SOGGA gives the (100) facet of U2Fe2Sn intermetallic (P4/mbm) (3.6 Å film) (remark: doubtful) a density of states within about 0.2 eV of the Fermi energy of 2.204 states/eV per atom, a degree of spin polarisation around E_F of 61.45 % and a max. atomic spin moment m_s of 1.940 μ_B.
MEAM (force field) predicts that W7Ni6 (R-3m) has a K_0 of 329 GPa.
MS0 predicts that a neutral Al vacancy in Ba3AlN3 (P63/m) (42-atom cell, from the pure elements) (remark: doubtful: it includes the strain energy of another functional's geometry) has a ΔE_f of 5.0 eV.
MACE-MPA-0 (machine-learned potential) gives the strontium lanthanum tin oxide SrLa2SnO6 (P21/c) a K_0 of 79 GPa.
r2SCAN+SOC gives LaGa3 intermetallic (C2/m) (remark: doubtful: it includes the strain energy of another functional's geometry) a ΔH_f of -0.7 eV atom⁻¹.
rVV10 gives a sheet of bismuth rhodium bromide BiRhBr6 (C2) (1 layer) a cleaving energy of 0.3 J/m².
DFT (LDA) predicts that S substituting for Cl (S_Cl) in Cu2OCl2 (Fddd) (25% S) has a density of states within about 0.4 eV of the Fermi energy of 0.590 states/eV per atom.
DFT (LDA) predicts that a neutral Ga interstitial (Ga_i) in GaAl6BN8 (F-43m) (32-atom cell, from the pure elements) (remark: doubtful: it includes the strain energy of another functional's geometry) has a ΔE_f of 4.9 eV.